With HSE06, we obtain for BaSrScNbO6 in #146 a theoretical VBM–CBM gap of 4.45 eV. Calculations on Ta2W3Ti2 in R-3m with EAM (force field) yield a C44 of 77.95 GPa, a Poisson's ratio (Voigt–Reuss–Hill average) of 0.309, a longitudinal wave speed c_L in a polycrystal of 4.769 km/s, a polycrystalline transverse sound velocity of 2.507 km/s and a Debye temperature derived from elastic moduli of 325.3 K. With PET-MAD-S 1.6 (machine-learned potential), we obtain for Mg2LaTaO6 in #148 (under 5 GPa) a volume of 12.4 A^3/atom. With HSE03, we obtain for Zr2TiSe3Te3 in #156 (under 4.5 GPa) a theoretical VBM–CBM gap of 0.00 eV. Calculations on H4NiNBr3 in #173 with PBEsol yield a theoretical VBM–CBM gap of 0.72 eV. With PET-OMat-S (machine-learned potential), we obtain for ScGaInYN4 in #6 a Hill shear modulus of 45.57 GPa, a polycrystalline Young's modulus (Hill) of 121.6 GPa, a Poisson's ratio (Voigt–Reuss–Hill average) of 0.334, a longitudinal wave speed c_L in a polycrystal of 5.968 km/s, a polycrystalline transverse sound velocity of 2.977 km/s and a Debye temperature derived from elastic moduli of 402.2 K. With HSE06, we obtain for BaPdS2 in #63 (under biaxial strain of -1% in the (001) plane) a volume of 25.5 A^3/atom. Calculations on ordered InP0.2As0.8 in #139 with PET-OMat-S (machine-learned potential) (remark: without LO-TO splitting) yield a highest Γ-point phonon frequency of 204 cm^-1.